Calculated properties

When a surface Ni atom (bonded to 5 Si, and to Cl and Ti of the adsorbate; 0.3 Å above the adsorbate-free surface's top heavy atom) beside reacted TiCl4 (split into Cl3Ti (on Ni and Si) and Cl (on Si)) on clean NiSi(010) (Pnma setting, b the shortest axis) (surface coverage 0.89 nm⁻²) is calculated with PBEsol ΔSCF on r2SCAN+rVV10 geometries (remark: its lab check passed, but had no case like this; the thin slab distorts; the surface is metastable, as it has a lower form; other products may be lower), the EB(Ni 2p3/2) − EB(substrate Ni 2p3/2) is -0.90 eV.